Calculated properties

compound & space group & case & functional & remark & result \\
\hline
gas-phase ion-pair formation e⁻ + C2F5COF → C2F5⁺ + FCO⁻ (much stretched) + e⁻ & - & parent molecule: pentafluoropropionyl fluoride & ωB97M-V//ωB97X-D3(BJ) & not checked against measurements & thermochemical threshold energy at 0 K 10.50 eV \\
B2 NiAl & Pm-3m & S on Al's site & RPBE & not checked against measurements & isotropic principal value of the elastic dipole (positive if it expands the crystal) 1.3 eV \\
4H-SiC & P6_3mc, #186 & oxygen replacing carbon, 4H, C(h) site, q = +1, S = 1/2 & HSE & from a small supercell, whose images affect the defect strongly & distance from O to Si (the nearest Si) 1.82 Å; stretching force constant between O and Si (the nearest Si) 3.7 eV/Å²; distance from O to Si (the 2nd to 3rd nearest Si) 1.85 Å; stretching force constant between O and Si (the 2nd to 3rd nearest Si) 2.4 eV/Å²; distance from O to Si (the 4th nearest Si) 2.55 Å; stretching force constant between O and Si (the 4th nearest Si) 2.6 eV/Å² \\
gas-phase reaction AlCl2(OtBu) → AlCl(OtBu) + Cl & - & - & PBE0-D3(BJ) & - & Al-Cl distance to the leaving ligand in the reactant 2.083 Å; total Wiberg-Mayer bond order to the leaving ligand 0.93; relaxed force constant of the bond that breaks 265 N/m; Bader charge on the leaving ligand in the reactant -0.82 e; electronic dissociation energy to unrelaxed fragments 486 kJ/mol \\
isolated Zr atom on free-standing monolayer 1H-MoS2 with one ring bounded by three vacant S columns & - & - & rev-vdW-DF2 on r²SCAN+rVV10 geometries & the same calculation in r2SCAN+rVV10 missed its lab check & binding energy (at its deepest site, against the free atom, positive if bound) 7.83 eV; energy relative to the free atom (at the transition state for passing through) -5.35 eV; energy relative to an adatom on the pristine sheet (at its deepest site) -4.42 eV; energy relative to an adatom on the pristine sheet (at the transition state for passing through) -1.94 eV \\
gas-phase dissociation YCl3(SMe2)⁻ (in loosely held pieces) → YCl3⁻ + Me2S & - & - & ωB97M-V//ωB97X-D3(BJ) & not checked against measurements & dissociation energy at 0 K 1.09 eV \\
Hf(OiPr)4 adsorbed on amorphous Al2O3 with 7.2 OH per nm² & - & molecular adsorption, coverage 0.45 nm⁻² & ωB97M-V//r²SCAN+rVV10 & not checked against measurements; one small patch, and a learned potential made the glass; counts from the monomer, though the vapour can be largely dimers; the surface is metastable, as it has a lower form & adsorption energy (negative if bound) -2.86 eV \\
cyclo[C(CH3)(NCH3)N(CH3)SiH](ads) → SiHC(CH3)(NCH3)2(ads) on Ir(111) & - & - & harmonic transition-state theory on r²SCAN+rVV10//rev-vdW-DF2 & the same calculation in rev-vdW-DF2 missed its lab check on barriers; a bond is so stretched that an adsorbate may be little more than its pieces; only an estimate, as no saddle converged; a reactant or product has no intact minimum; further bonds break past the saddle & log10 of the forward rate constant in s⁻¹ (200 °C) -0.2; log10 of the forward rate constant in s⁻¹ (300 °C) 1.8; log10 of the forward rate constant in s⁻¹ (400 °C) 3.2 \\
porous organosilicate glass (SiCOH) with two methyl groups to three Si (modelled as Si27C18O45H54) & - & one Ne atom, at one cell's lowest site, centred 2.46 Å from the nearest atom of the undisturbed glass, closest contact Ne to H 2.54 Å & r²SCAN on r²SCAN+rVV10 geometries & not checked against measurements; the glass is a bond-switching model & solution energy (from the free gas, negative if bound) -0.04 eV \\
CaTiO3 perovskite with 2 N on O sites and 1 oxygen vacancy per 8 f.u. & - & lowest-energy config. found, stress = 0, SG P1, pseudocubic a ≤ b ≤ c & GGA-PBEsol & the same calculation in PBEsol on the r2SCAN+rVV10 structure missed its lab check & optical permittivity along a 6.16; optical permittivity along b 6.42; optical permittivity along c 6.18 \\
chain-C6 adsorbed on Ru(10-15) & - & chain-C6: a chain of bare carbon atoms & rev-vdW-DF2 & - & shortest bond from adsorbate C to surface Ru 2.02 Å; longest C-C bond length within the adsorbate 1.41 Å \\
an O vacancy holding two H in amorphous In-Ga oxide (In:Ga = 2:1) & - & mean over sites, Fermi level at the conduction band minimum, against ½O2 and ½H2 & DD-PBE0 & a learned potential made the glass; not checked against measurements & formation energy (charge +2) 2.95 eV; formation energy (charge 0) 4.05 eV \\